{"compound": "Tl4HgTe3", "space_group": "I4/mcm", "method": "r²SCAN+rVV10", "theoretical bandgap [eV]": 0.00}
{"compound": "trigonal Re2BeB", "space_group": "P3m1", "method": "r²SCAN", "net magnetization [Bohr magnetons per atom]": 0.00}
{"compound": "Zr2NBr2", "space_group": "P-3m1", "method": "r²SCAN+rVV10", "crystal density [g/cm^3]": 6.04, "cohesive energy [eV/atom]": 5.64, "density of states at the Fermi level [per eV per atom]": 0.27}
{"compound": "tetragonal Ba6CdSn3Nb2O18", "space_group": "I4mm", "method": "r²SCAN", "K0 [GPa]": 149}
{"compound": "tetragonal RbVTeO6", "space_group": "P41", "method": "r²SCAN", "volume per atom [Å^3/atom]": 14.0}
{"compound": "orthorhombic NbO2I", "space_group": "Pnma", "method": "r²SCAN", "electronic contribution to the dielectric constant": 6.14}
{"compound": "orthorhombic Cs7S4I8", "space_group": "C222", "method": "r²SCAN+rVV10", "net magnetization [Bohr magnetons per atom]": 0.00}
{"compound": "trigonal Ge3Te2Se", "space_group": "P3m1", "method": "r²SCAN+D4", "theoretical bandgap [eV]": 0.53}